DFT results

Sr₄Mg₃ (space group Cmmm), zinc atom occupying a magnesium lattice site (Zn_Mg), 1 out of 12; r²SCAN; ΔE_sub: 0.25 eV
La₈SnSb₃Te₄ (space group R3̄m), neutral tellurium-site vacancy (V_Te) (site 1 of 2), 32-atom simulation cell; HSE06; density of states N(E) averaged over approximately EF ± 0.4 eV: 0.384 states/eV per atom
ordered Hf₀.₅Zr₀.₅O₂ (space group I4₁md), neutral hafnium-site vacancy (V_Hf), 48-atom simulation cell; PBEsol; total spin moment ms of the cell: 4 μ_B; largest on-site spin moment: 0.633 μ_B
RuRh₈, (100) slab, parent-cubic {110} orientation, with a thickness of about 8 Å; PBEsol; electron work function: 4.58 eV
V₃Al (space group Pm3̄n), tin atom occupying an aluminum lattice site (Sn_Al), 1 out of 8; optB88-vdW (remark: doubtful: it includes the strain energy of another functional's geometry); ΔE_sub: 0.33 eV
Sn₆AsP₂Se₆ (space group C2/m); r²SCAN+D3(BJ); V/N: 24.7 Å3/atom
RbKAgP (space group Amm2); BLYP; theoretical largest gap near EF: 1.205 eV; theoretical E_gap (HOMO-LUMO): 1.205 eV
Hf₃NbAl₂C₂ (space group P3m1); rMS-RPBEl; density of states N(E) averaged over approximately EF ± 0.4 eV: 0.323 states/eV per atom
ZrMo2Se6 (space group P-31c); rev-vdW-DF2; density of states N(E) averaged over approximately EF ± 0.4 eV: 0.540 states/eV per atom
Ag₂CuAl₂ (space group R3̄m); PET-OMat-S (machine-learned potential); frequency of the lowest Γ-point optical mode (negative values denote imaginary frequencies): 45.15 cm^-1
Pd₇ZnAs₂Te₂ (space group I4/mmm), neutral palladium-site vacancy (V_Pd) (10-fold site), 24-atom simulation cell; HSE06; density of states N(E) averaged over approximately EF ± 0.4 eV: 0.335 states/eV per atom
h-ditungsten trinitride, arsenic atom occupying a nitrogen lattice site (As_N) (3-fold site), 1 out of 24; r²SCAN+rVV10; lattice constant a: 2.886 Å; lattice parameter c: 15.45 Å; average of the 3 shortest interatomic distances from the doping site: 2.248 Å; change in average atomic volume: 0.215 %